Computed values

In$_4$NP$_2$As (space group P1), Fe-for-In substitution (site 3 of 4), on 1 of 16 sublattice sites | r2SCAN+rVV10 | substitutional energy: 1.43 eV
LaCuSe2 (space group P21/c), P substituting for Se (3-fold site), 1 in 16 | GGA-PBEsol | substitutional energy: 1.41 eV
Pd$_4$Sc$_2$LaMg (space group R-3m), Ti-for-Sc substitution, on 1 of 8 sublattice sites | PET-OMAD-S (machine-learned potential) | substitutional energy: 0.88 eV
Al$_5$Mo (space group C2/c), Sb-for-Mo substitution, on 1 of 6 sublattice sites | SOGGA11 (remark: doubtful: it includes the strain energy of another functional's geometry) | substitutional energy: 4.02 eV
NbTi$_2$Si$_6$ (space group C222), As-for-Si substitution (14-fold site), on 1 of 24 sublattice sites | GGA-PBEsol | substitutional energy: -0.12 eV
hexagonal perovskite Ta$_4$Ba$_5$O$_{15}$, S-for-O substitution (site 1 of 3), on 1 of 15 sublattice sites | r2SCAN+D3(BJ) | substitutional energy: 3.75 eV
In$_2$La$_6$C (space group Fm-3m), Zn-for-In substitution, on 1 of 8 sublattice sites | GGA-PBEsol | substitutional energy: 1.24 eV
B1 indium monoselenide, Lu-for-In substitution, on 1 of 16 sublattice sites | GGA-PBEsol (remark: doubtful) | substitutional energy: -2.55 eV
PbSi$_5$Ge$_6$ (space group P3m1), Bi-for-Ge substitution (site 2 of 6), on 1 of 18 sublattice sites | DFT-LDA (remark: doubtful: it includes the strain energy of another functional's geometry) | substitutional energy: 1.22 eV
Al$_2$NP (space group P-4m2), C-for-N substitution, on 1 of 8 sublattice sites | r2SCAN meta-GGA | substitutional energy: 2.83 eV
RbP$_2$H$_3$O$_6$ (space group P-1), Se-for-P substitution (site 2 of 2), on 1 of 4 sublattice sites | mBEEF (remark: doubtful: it includes the strain energy of another functional's geometry) | substitutional energy: 5.92 eV
Ta2Nb3Ru5 (space group P2/m), Ti substituting for Ta, 1 in 6 | HSE06 hybrid DFT | substitutional energy: -0.48 eV
Sn$_2$Ru (space group I4/mcm), Pt-for-Sn substitution, on 1 of 16 sublattice sites | GGA-PBEsol | substitutional energy: 0.83 eV
ZnRh$_5$Mg$_2$B$_2$ (space group P4/mbm), Ag-for-Mg substitution, on 1 of 8 sublattice sites | HSE06 hybrid DFT | substitutional energy: 2.09 eV
SnTiS$_2$Se$_2$ (space group Cm), P-for-S substitution (site 3 of 3), on 1 of 12 sublattice sites | DFT-LDA (remark: doubtful: it includes the strain energy of another functional's geometry) | substitutional energy: 1.82 eV
Pt3Si (space group C2/m), Ir substituting for Pt (site 2 of 3), 1 in 24 | PET-OMat-S (machine-learned potential) | substitutional energy: 0.48 eV